Computed values

1. CaGeO3 (I41/a): r2SCAN with independent particles and HSE06's gap, at 589 nm refractive-index anisotropy Δn at 589 nm (when below the direct energy gap) 0.001, sub-direct-gap refractive index n(589 nm) 1.82
2. Ga₉In₃O₁₇ (P6₃/mmc): r2SCAN+rVV10 with independent particles and HSE06's gap, at 589 nm refractive-index anisotropy Δn at 589 nm (when below the direct energy gap) 0.037, sub-direct-gap refractive index n(589 nm) 1.99
3. Si₃F₁₀ (P1): r2SCAN with independent particles and HSE06's gap, at 589 nm refractive-index anisotropy Δn at 589 nm (when below the direct energy gap) 0.233, sub-direct-gap refractive index n(589 nm) 1.37
4. ZnBa₂TeO₆ (R-3m): r2SCAN+rVV10 with independent particles and HSE06's gap, at 589 nm refractive-index anisotropy Δn at 589 nm (when below the direct energy gap) 0.004, sub-direct-gap refractive index n(589 nm) 1.98
5. Be₄Si₁₁H₂₁ (P-1): r2SCAN with independent particles and HSE06's gap, at 589 nm refractive-index anisotropy Δn at 589 nm (when below the direct energy gap) 0.540, sub-direct-gap refractive index n(589 nm) 2.09
6. francium hydride (Pm-3m): r2SCAN with independent particles and HSE06's gap, at 589 nm refractive-index anisotropy Δn at 589 nm (when below the direct energy gap) 0.000, sub-direct-gap refractive index n(589 nm) 1.95
7. ZnLa₂O₄ (Pnma): r2SCAN with independent particles and HSE06's gap, at 589 nm refractive-index anisotropy Δn at 589 nm (when below the direct energy gap) 0.025, sub-direct-gap refractive index n(589 nm) 1.95
8. Zn4Sn2SeS3Cl8 (P2/c): r2SCAN+rVV10 with independent particles and HSE06's gap, at 589 nm refractive-index anisotropy Δn at 589 nm (when below the direct energy gap) 0.021, sub-direct-gap refractive index n(589 nm) 2.10
9. indium antimonate (Cmmm): r2SCAN+rVV10 with independent particles and HSE06's gap, at 589 nm refractive-index anisotropy Δn at 589 nm (when below the direct energy gap) 0.101, sub-direct-gap refractive index n(589 nm) 2.00
10. TiMgCs₃Br₉ (P6₃22): r2SCAN with independent particles and HSE06's gap, at 589 nm refractive-index anisotropy Δn at 589 nm (when below the direct energy gap) 0.022, sub-direct-gap refractive index n(589 nm) 2.01
11. rubidium auride (Fm-3m): r2SCAN with independent particles and HSE06's gap, at 589 nm refractive-index anisotropy Δn at 589 nm (when below the direct energy gap) 0.000, sub-direct-gap refractive index n(589 nm) 2.36
12. Mg3As2I12 (P622): r2SCAN with independent particles and HSE06's gap, at 589 nm refractive-index anisotropy Δn at 589 nm (when below the direct energy gap) 0.032, sub-direct-gap refractive index n(589 nm) 1.93